| formula | space group | system | theory | remark | result |
|---|---|---|---|---|---|
| cubic Y2O3 | Ia-3 | N on O's site next to N on O's site, charge +1, spin 1/2, about C2 symmetry | PBEsol on HSE06 geometries | - | total net spin on nitrogen atoms 0.85 electrons; total net spin on oxygen atoms 0.04 electrons; total net spin on yttrium atoms 0.11 electrons |
| β-Si3N4(0001) slab capped with 6.0 NH2/nm² and 6.0 NH/nm² | - | etch step (*N)2(*NH)Si(OH) + HCl(g) → (*N)2(*NH)SiCl + H2O(g) (HCl replacing OH), simulation box with 1.50 nm² in-plane area | HSE06-D3(BJ)//r2SCAN+rVV10 with a ωB97M-V cluster correction | r2SCAN+rVV10 missed its lab check on barriers; a higher saddle may lie on the way; a proton is already shared or passed in the adsorbed state | energy barrier from the adsorbed reactants to the transition state 2.39 eV |
| bare GaN(10-10) | - | surface N atom (bonded to 3 Ga, and to Mg of the adsorbate; 0.1 Å above the adsorbate-free surface's top heavy atom) beside intact adsorbed MgCp2, coverage 1.01 per nm² | r2SCAN+rVV10 | partly dissociated, with a bond stretched by over 18% | length of the shortest nitrogen–gallium bond 1.87 angstrom; maximum N–Ga bond length 1.96 angstrom; N–Mg(ads) bond length 2.15 angstrom |
| a-In-Zn-O (cation ratio In:Zn = 5:1) | - | O atom (bonded to 3 In and 1 Zn; 3.83 Å from the defect) at an O vacancy (charge +2; the missing O was bonded to 3 In; nearest metals In at 2.2 Å, In at 2.4 Å, In at 2.7 Å, Zn at 2.9 Å and In at 3.4 Å) | LAK on r2SCAN geometries | such values missed their lab check; a learned potential made the glass | C_Q (e²qQ/h) of ¹⁷O 2.08 MHz |
| a-InGaZnO (In:Ga:Zn = 5:1:3) | - | Zn atom (bonded to 4 O at 1.92 to 2.04 Å) (the 3rd highest in coupling of 3 such), defect-free, melt-quenched sample 5 | r2SCAN with semicore states | such values missed their lab check; a learned potential made the glass | ⁶⁷Zn quadrupolar coupling constant C_Q -21.4 MHz |
| a-In-Zn-O (cation ratio In:Zn = 2:1) | - | O atom (bonded to 2 In and 2 Zn at 1.90 to 2.25 Å), defect-free, melt-quenched sample 7 | r2SCAN with semicore states | such values missed their lab check; a learned potential made the glass | C_Q (e²qQ/h) of ¹⁷O 1.74 MHz |
| zinc-blende gallium monoarsenide | No. 216 | Se_{As}–Cu_{Ga} pair, charge -1, atom: Se with 1 Cu at 2.46 Å and 3 Ga at 2.50 Å, part of the defect | PBEsol ΔSCF on r2SCAN geometries | such values missed their lab check, which had only other elements; one k-point can split like atoms by about 0.3 eV | Se 3d BE shift referenced to the selenium-on-arsenic defect with charge +1 -0.64 eV |
| layered hexagonal (held flat) GaN with Gd on 33.3% of the cation sites | - | clamped to the wurtzite phase's (0001) plane at -1% biaxial strain, one quasi-random Ga32Gd16N48 cell | r2SCAN+rVV10 | not checked against measurements | a lattice parameter 3.370 angstrom; c-axis lattice constant 5.558 angstrom |
| orthorhombic (Pca2_1) Hf0.5Zr0.5O2(001) ferroelectric capacitor with O-terminated IrO2(100) electrodes at zero bias | - | 8 cation planes thick, ordered alloy, rutile IrO2 strained to fit the film, abrupt single-domain model, polarization counted from cubic fluorite, with 1/2 O added and 1/2 H added for each outermost cation at its top interface, polarized toward the top interface | spin-polarized r2SCAN+rVV10 on geometries relaxed without spin | not checked against measurements; the reference film became distorted at an interface; includes any change in the interface's reconstruction | energy change from the stoichiometric interface relative to O2 and H2 at 0 K, uncorrected -2.26 eV per OH added |
| gas-phase oxidative addition NbHCp2 + SiH2Cl2 → NbH2(SiHCl2)Cp2 | - | - | ωB97X-D3(BJ) | - | Si···H distance for the cleaved bond in the product 3.59 angstrom; residual Si···H Mayer bond order in the product after cleavage of that bond 0.00; d(Nb–Si) of the new bond in the product 2.50 angstrom; Mayer bond order between the newly bonded Nb and Si atoms in the product 0.91; d(Nb–H) of the new bond in the product 1.73 angstrom; Mayer bond order between the newly bonded Nb and H atoms in the product 0.87 |
| tetragonal rutile tin(IV) oxide | - | point defect Pt_{Sn}, charge +1, spin 1/2, about D2h symmetry, nucleus: O with 1 Pt at 1.94 Å and 2 Sn at 2.16 Å, 1.94 Å from the atom with the most spin, mean of 2 alike | r2SCAN on HSE06 geometries | - | ¹⁷O quadrupolar coupling constant C_Q -5.78 MHz; net spin within the atom's Voronoi cell 0.187 electrons |
| (112)[1-10] symmetric tilt grain boundary in C11b WSi2 | - | elongated perpendicular to the interface at 0 K, in-plane lattice constrained, 42-site bicrystal, least width 4.5 Å, interfaces separated by 14 Å, 450 eV cutoff | PBEsol | not checked against measurements; usually a few % past an instability | ideal tensile strength (ITS, max. normal stress) 27.3 GPa |
| Si(100)-(2×1) with the dangling bond of every dimer atom saturated by one Cl | - | surface Cl atom (bonded to Si of the adsorbate; 1.7 Å above the adsorbate-free surface's top heavy atom) beside reacted SiH2 (turned into ClH2Si (with Cl from the slab, on Si)), surface concentration Γ = 0.85 nm⁻² | r2SCAN ΔSCF on r2SCAN+rVV10 geometries | its lab check passed, but had no case like this; other products may be lower | Cl 2p3/2 binding energy (referenced to the vacuum level of the adsorbate-free surface, calibrated to one measured line) 204.80 eV |
| a-InGaZnO (In:Ga:Zn = 1:3:6) | - | Zn atom (neighbours O at 1.92, 2.00 and 2.45 Å; H at 1.61 Å; nearest metal Zn at 2.75 Å; 1.61 Å from the defect) at an O vacancy with one H 2.5 Å away (charge -1; as H on metal; the missing O was bonded to 1 Ga and 2 Zn; the metals nearest to the vacant site are Zn at 1.3 Å, Ga at 1.7 Å, Ga at 2.8 Å, Zn at 2.9 Å and Zn at 3.4 Å) | r2SCAN ΔSCF | not checked against measurements; a learned potential made the glass; metals trap two of the electrons, and in HSE06 such forms are almost never as stable as charge +1; without the cell's charged background, about 0.2 eV higher per unit of positive charge | Zn 2p core-level binding energy shift relative to the Zn average in the defect-free film 0.41 eV |
| one hydrogen atom introduced into the amorphous Ru80P20 structure | - | avg. over cells, lowest-energy site occupancy 1/2, equilibrium with H2 (ideal gas) | PBEsol on rescaled r2SCAN geometries | the same calculation in r2SCAN missed its lab check on diffusion barriers; a learned potential made the glass | decadic logarithm of the 25 °C gas pressure in bars -0.9; decadic logarithm of the 100 °C gas pressure in bars 0.6; decadic logarithm of the 400 °C gas pressure in bars 3.3 |
| trimolybdenum silicide (Mo3Si) | No. 223 | Rh solute, rich limits from the elemental reference phases or the onset of spontaneous vacancy formation, neglecting secondary compound phases | RPBE on r2SCAN geometries | not checked against measurements | equilibrium activation energy for diffusion by the interstitial mechanism, relative to its most stable site (Mo-rich limit) 6.48 eV; equilibrium activation energy for diffusion by the interstitial mechanism, relative to its most stable site (Si-rich limit) 6.22 eV |
| Hf0.75Zr0.25O2:Ga (Pca2₁, 12.5% cation-site substitution, 3.12% of O sites vacant for charge balance) | - | stress-free, one Hf21Zr7Ga4O62 SQS, monodomain, 1 = long axis, 3 = polarization direction with fluorite as the nonpolar reference | PBEsol | not checked against measurements | stiffness tensor element c11 306 GPa; stiffness tensor element c22 352 GPa; stiffness tensor element c33 356 GPa; stiffness tensor element c23 122 GPa; stiffness tensor element c13 93 GPa; stiffness tensor element c12 119 GPa |
| a-Ga-Zn-O (cation ratio Ga:Zn = 1:1) | - | O atom (bonded to 1 Ga and 3 Zn; 2.42 Å from the defect) at interstitial H (charge -1; as H on metal; nearest metals Zn at 1.7 Å, Ga at 1.8 Å, Zn at 2.6 Å, Ga at 2.7 Å and Zn at 2.7 Å) | HSE06 on r2SCAN geometries | such values missed their lab check; a learned potential made the glass; usually not the lowest form at this charge | C_Q (e²qQ/h) of ¹⁷O -3.72 MHz |
| Cl-covered Au(100) at a coverage of 8.9 Cl atoms/nm², starting from the clean surface | - | reaction 1/2 Cl2(g) → Cl(surface), periodic surface cell, 1.34 nm² in area | RPBE//r2SCAN+rVV10 | r2SCAN+rVV10 missed its lab check; a rebuilt layer, which a real surface needn't reach | mean reaction energy between zero coverage and this coverage -0.51 eV; average ΔE of reaction over the coverage range from 5.9 per nm² to the present coverage -0.01 eV |
| hydroxyl-terminated α-Al2O3(0001) at a bridging OH coverage of 15.3 nm⁻² | - | C atom (in C8H17Cu2N2; bonded to 3 H and C; C-C 1.51 Å) of the adsorbed product of the step O-H* + [Cu(iPr-amd)]2 → O-Cu2(iPr-amd)* + HiPr-amd (iPr-amd = N,N'-diisopropylacetamidinato), surface concentration Γ = 0.73 nm⁻² | r2SCAN on r2SCAN+rVV10 geometries | the product may have lower forms | ground-state Bader charge of C -0.01 e; Bader charge on core-ionised C, counting the hole's positive charge -1.11 e; Bader electron gain ΔN of the adsorbate in response to core ionization (overestimates the transferred charge) 0.13 |
| a-InGaZnO (In:Ga:Zn = 2:1:2) | - | Zn atom (bonded to 4 O at 1.98 to 2.11 Å), defect-free, melt-quenched sample 6 | LAK on r2SCAN geometries | such values missed their lab check; a learned potential made the glass | ⁶⁷Zn quadrupolar coupling constant C_Q 26.6 MHz |
| adsorbed (CH3)2NNH2 splitting into adsorbed N(CH3)2 and NH2 on Ir(111) predosed with 1.9 (EtCp) per nm² | - | slab area 1.61 × 10⁻¹⁴ cm² per cell | optB88-vdW//rev-vdW-DF2 | the same calculation in rev-vdW-DF2 missed its lab check on clean surfaces' barriers; the clean surface's cell may differ in width | transition-state destabilization relative to the clean surface, both energies referenced to the gas (positive = less stable) 0.54 eV |
| interstitial H in the HfSiO4/Si(001) interface region | - | 0.1 Å into the amorphous HfSiO4 from interface 2, the lower (001) face of Si against HfSiO4, bonded to 2 Si at charge +1, bonded to 1 Si at charge -1 | TASK | one site in one model; a metastable level in HSE06; the same calculation in HSE06 missed its lab check | thermodynamic transition level ε(+1/0) relative to the Si valence band maximum 0.50 eV; thermodynamic transition level ε(0/-1) relative to the Si valence band maximum 0.39 eV |
| post-reaction complex of the gas-phase protolysis Pt(CH2CHCH2)2 + HI → Pt(CH2CHCH2)I + CH3CHCH2 | - | singlet state | PBE0-D3(BJ)//ωB97X-D3(BJ) | not checked against measurements | enthalpy relative to the separated reactants at 298 K -155.9 kJ/mol |
| Ti(NH2)3I···NH3 precursor complex on the gas-phase protolysis pathway to Ti(NH2)4 + HI | - | singlet state | PW6B95-D3(BJ)//ωB97X-D3(BJ) | not checked against measurements | enthalpy relative to the separated reactants at 298 K -41.7 kJ/mol |
| niobium disilicide (NbSi2) | No. 180 | point defect La_{Nb} | r²SCAN | not checked against measurements | defect formation energy of dissolved La, chemical potentials fixed by bulk La and bulk Nb 4.53 eV |
| 4H-carborundum | - | point defect Hg_{Si}, polytype: 4H, charge: 0, electron spin: 1, site: hexagonal Si, symmetry: ~Cs | HSE06 | such values missed their lab check; not corrected for spin contamination; values under 150 MHz may be the supercell's | D_SS 1787 MHz; spin-spin ZFS parameter abs(E_SS) 1 MHz |
| α-cristobalite SiO2(101) with 4.9 single silanols per nm² | - | band of the antisymmetric Ru-C stretch of C bonded to O and Ru (one mode per cell) at the reacting site after the step O-Ru(C5H5)(CO)2* + H2O → O-Ru(OH)(CO)2* + CpH (earlier: RuCpEt(CO)2 binds at O-H and loses Et as C2H6), 1.6 nm² cell | PBEsol | not checked against measurements; the product may have lower forms; less sure, as it couples to atoms that were held | I_IR per cell (E ⊥ surface) 0.0 km/mol |
| H2* + I* → HI* + H* on Si-terminated HfSi(210) (axes b < c < a) | - | - | RPBE//rev-vdW-DF2 | - | activation barrier with respect to the separately adsorbed reactants 1.54 eV |
| bixbyite diindium trioxide | No. 206 | Ti_{In}–N_{O} pair, charge +1, spin 1/2, on the In site with 6 O at a mean 2.19 Å, about C1 symmetry, nucleus: O with 3 In at 2.12 to 2.25 Å and 1 Ti at 2.14 Å, 2.58 Å from the atom with the most spin | HSE06 | this charge is never the stable one | integrated p spin density inside the atomic PAW sphere 0.083 electrons |
| H-decorated V_Ga near the Al2SiO5/GaN(0001) interface | - | interface 1 (Al2SiO5 on Ga-polar GaN(0001)), 3.5 Å into the GaN | HSE06 | one site in one model; the defect moves or rebonds away from this site | M_tot (spin) for charge state +3 1 μB; nearest-neighbor distance of the H atom, to N, charge state +3 1.041 angstrom; IAO charge on the hydrogen atom (q = +3) 0.29 e; maximum Hirshfeld spin moment on a single atom (N), charge state +3 0.55 μB |
| perovskite SrZrO3 with 1 Na for Sr and 1 F for O in 8 formula units | - | lowest arrangement found, stress-free, space group Pm, pseudocubic axes a ≤ b ≤ c | PBEsol on r2SCAN+rVV10 geometries | not checked against measurements | average Born effective charge of Sr along the a axis 2.46 e; bb component of the Born effective charge tensor averaged over Sr sites 2.49 e; average dynamical effective charge of strontium in the c direction 2.46 e; average Born effective charge of Na along the a axis 1.13 e; bb component of the Born effective charge tensor averaged over Na sites 1.22 e; average dynamical effective charge of sodium in the c direction 1.21 e |